First-principles data

We ran r2SCAN+rVV10 on initially clean GaN(10$\bar{1}$0) with 9.1 adsorbed HBr molecules per nm² (periodic surface cell, 0.99 nm² in area) (remark: a rebuilt layer, which a real surface needn't reach) and found that its mean Bader charge before the modification (lifted surface Ga bonded to 4 Br of the added atoms) is 1.55 e and its mean Bader charge after the modification (lifted surface Ga bonded to 4 Br of the added atoms) is 1.40 e.
We ran r2SCAN+rVV10 on the previously adsorbate-free (110) face of rutile-structure GeO$_{2}$ in which 2 bromine atoms take the place of each of 0.9 oxygen atoms per nm² (periodic surface cell, 1.07 nm² in area) (remark: sensitive to the slab's thickness) and found that its mean Bader charge before the modification (surface Ge bonded to 1 Br of the added atoms) is 2.54 e, its mean Bader charge after the modification (surface Ge bonded to 1 Br of the added atoms) is 2.42 e, its mean length of the intact back bonds to O before the modification (surface Ge bonded to 1 Br of the added atoms) is 1.907 Å and its mean length of the intact back bonds to O after the modification (surface Ge bonded to 1 Br of the added atoms) is 1.909 Å.
When Ir(111) carrying 0.25 ML fcc-site O in a (2×2) overlayer, with 7.9 F atoms per nm² adsorbed (periodic surface cell, 1.02 nm² in area) is calculated with r2SCAN+rVV10 (remark: a rebuilt layer, which a real surface needn't reach), the mean Bader charge before the modification (surface Ir bonded to 1 F of the added atoms) is 0.09 e, the mean Bader charge after the modification (surface Ir bonded to 1 F of the added atoms) is 0.42 e, the mean length of the intact back bonds to Ir before the modification (surface Ir bonded to 1 F of the added atoms) is 2.712 Å and the mean length of the intact back bonds to Ir after the modification (surface Ir bonded to 1 F of the added atoms) is 2.698 Å.
We ran r2SCAN+rVV10 on initially bare CoSi2(111), ending in a Si-Co-Si trilayer, after adsorbing 16.4 Br per nm² (1.10 nm² cell) (remark: a rebuilt layer, which a real surface needn't reach; r2SCAN+rVV10's magnetism here may be an artefact) and found that its mean Bader charge before the modification (surface Co bonded to 1 Br of the added atoms) is -1.02 e, its mean Bader charge after the modification (surface Co bonded to 1 Br of the added atoms) is -0.42 e, its mean length of the intact back bonds to Si before the modification (surface Co bonded to 1 Br of the added atoms) is 2.296 Å and its mean length of the intact back bonds to Si after the modification (surface Co bonded to 1 Br of the added atoms) is 2.312 Å.
When TiO$_{2}$-terminated tetragonal SrTiO$_{3}$(001), initially bare, with 7.4 O per nm² each replaced by 2 Cl (periodic surface cell, 1.21 nm² in area) is calculated with r2SCAN+rVV10 (remark: a rebuilt layer, which a real surface needn't reach), the mean Bader charge before the modification (surface Sr bonded to 2 Cl of the added atoms) is 1.62 e, the mean Bader charge after the modification (surface Sr bonded to 2 Cl of the added atoms) is 1.61 e, the mean length of the intact back bonds to O before the modification (surface Sr bonded to 2 Cl of the added atoms) is 2.697 Å and the mean length of the intact back bonds to O after the modification (surface Sr bonded to 2 Cl of the added atoms) is 2.694 Å.
When Rh(111) slab, initially bare, with O surface coverage of 8.0 atoms per square nanometre (periodic surface cell, 0.75 nm² in area) is calculated with r2SCAN+rVV10 (remark: r2SCAN+rVV10's magnetism here may be an artefact), the mean Bader charge before the modification (surface Rh bonded to 1 O of the added atoms) is -0.05 e, the mean Bader charge after the modification (surface Rh bonded to 1 O of the added atoms) is 0.27 e, the mean length of the intact back bonds to Rh before the modification (surface Rh bonded to 1 O of the added atoms) is 2.668 Å and the mean length of the intact back bonds to Rh after the modification (surface Rh bonded to 1 O of the added atoms) is 2.676 Å.
When Ag(111) slab, initially bare, with Br surface coverage of 13.9 atoms per square nanometre (periodic surface cell, 0.86 nm² in area) is calculated with r2SCAN+rVV10 (remark: a rebuilt layer, which a real surface needn't reach), the mean Bader charge before the modification (surface Ag bonded to 1 Br of the added atoms) is 0.01 e, the mean Bader charge after the modification (surface Ag bonded to 1 Br of the added atoms) is 0.11 e, the mean length of the intact back bonds to Ag before the modification (surface Ag bonded to 1 Br of the added atoms) is 2.880 Å and the mean length of the intact back bonds to Ag after the modification (surface Ag bonded to 1 Br of the added atoms) is 2.875 Å.
When initially bare diamond(100), with symmetric dimers (2×1), after adsorbing 15.8 HF per nm² (periodic surface cell, 1.01 nm² in area) is calculated with r2SCAN+rVV10 (remark: r2SCAN+rVV10's magnetism here may be an artefact), the mean Bader charge before the modification (surface C bonded to 1 F of the added atoms) is -0.04 e, the mean Bader charge after the modification (surface C bonded to 1 F of the added atoms) is 0.57 e, the mean length of the intact back bonds to C before the modification (surface C bonded to 1 F of the added atoms) is 1.469 Å and the mean length of the intact back bonds to C after the modification (surface C bonded to 1 F of the added atoms) is 1.562 Å.
We ran r2SCAN+rVV10 on OH-terminated MgO(111) (initial bridging hydroxyl density 13.1 nm⁻²) with HCl adsorbed at a coverage of 1.1 nm⁻² (periodic surface cell, 0.92 nm² in area) and found that its mean Bader charge before the modification (surface O bonded to 1 H of the added atoms) is -1.43 e, its mean Bader charge after the modification (surface O bonded to 1 H of the added atoms) is -1.38 e, its mean length of the intact back bonds to Mg before the modification (surface O bonded to 1 H of the added atoms) is 2.016 Å and its mean length of the intact back bonds to Mg after the modification (surface O bonded to 1 H of the added atoms) is 2.236 Å.
When Au(111) slab, initially bare, with Cl surface coverage of 6.9 atoms per square nanometre (periodic surface cell, 0.87 nm² in area) is calculated with r2SCAN+rVV10 (remark: a rebuilt layer, which a real surface needn't reach), the mean Bader charge before the modification (lifted surface Au bonded to 2 Cl of the added atoms) is -0.04 e, the mean Bader charge after the modification (lifted surface Au bonded to 2 Cl of the added atoms) is 0.40 e, the mean length of the intact back bonds to Au before the modification (lifted surface Au bonded to 2 Cl of the added atoms) is 2.899 Å and the mean length of the intact back bonds to Au after the modification (lifted surface Au bonded to 2 Cl of the added atoms) is 3.013 Å.
When initially bare Si0.5Ge0.5(100), with buckled dimers (p(2×2)), after adsorbing 9.8 Cl per nm² (1.23 nm² cell) is calculated with r2SCAN+rVV10 (remark: a rebuilt layer, which a real surface needn't reach; one random arrangement of the alloy), the mean Bader charge before the modification (surface Si bonded to 1 Cl of the added atoms) is 0.06 e, the mean Bader charge after the modification (surface Si bonded to 1 Cl of the added atoms) is 0.78 e, the mean length of the intact back bonds to Ge, Si before the modification (surface Si bonded to 1 Cl of the added atoms) is 2.370 Å and the mean length of the intact back bonds to Ge, Si after the modification (surface Si bonded to 1 Cl of the added atoms) is 2.415 Å.